Calculated properties

Crystal, Space group, System, Theory, Remark, Substitution energy [eV]
V2WMoSi8, P2/m, "Ga substituting for Si (next to 1 Mo, 5 Si, 2 V and 2 W), 1 in 16", DFT (r2SCAN), -, 0.9
C15 NbCr₂, -, "Sc_Nb defect, 1 in 8", vdW-DF-cx, doubtful: it includes the strain energy of another functional's geometry, 0.1
TiAl3-type Pd₃In, I4/mmm, "Ge_In defect, 1 in 8", DFT (r2SCAN), -, 0.7
Au2 Co1 In2, P3m1, "Cu_Au defect (11-fold site), 1 in 12", SOGGA, doubtful: it includes the strain energy of another functional's geometry, 0.3
Sr2ScIr4Ge3, P-4m2, "In substituting for Ge (4-fold site), 1 in 12", DFT (r2SCAN), -, -0.2
La1 Mg4 Y1, F-43m, "Li_Mg defect, 1 in 32", MS1, -, 0.2
Ta₂O₅ (tantalum pentoxide), Cmmm, "Pd_Ta defect, 1 in 8", r2SCAN+rVV10, -, 11.8
Mg1 Mn2 Rh3, P4/mmm, "Cd_Mg defect, 1 in 4", DFT (r2SCAN), -, 0.7
1T-SiTe2, P-3m1, "Sb substituting for Te, 1 in 36", mBEEF, doubtful: it includes the strain energy of another functional's geometry, 0.9
Ba3Ga5, P63/mmc, "Sr substituting for Ba (18-fold site), 1 in 12", DFT-PBEsol, -, 0.3
Br1 I1 K1 Rb1, P4/mmm, "Se_I defect, 1 in 8", PET-OMat-S+D3(BJ) (machine-learned potential), -, 2.2
Rh4 Ti1 Zr3, P4/mmm, "Hf_Zr defect (12-fold site), 1 in 12", DFT-PBEsol, -, -0.2
Ni2 Te3 Ti1, P2₁/m, "Nb_Ti defect, 1 in 4", rev-vdW-DF2, doubtful: it includes the strain energy of another functional's geometry, 0.6
wurtz-kesterite Li₂ZnSnSe₄, -, "Te_Se defect (site 2 of 4), 1 in 16", DFT (r2SCAN), -, 0.7
quadruple perovskite SrFe₄Cu₃O₁₂, Im-3, "Ag_Cu defect, 1 in 6", r2SCAN+rVV10, doubtful: it includes the strain energy of another functional's geometry, 1.6
EuGe2-type barium disilicide, -, "Ta_Ba defect, 1 in 9", PET-MAD-S 1.6 (machine-learned potential), -, 2.9